First-principles data

IrPtAl4 (No. 12); optB88-vdW; ΔHf: -0.71 eV/atom
ZnSc2GeN4 (No. 6); r2SCAN (remark: doubtful); harmonic mean of the directional hole effective masses: 2.288 m0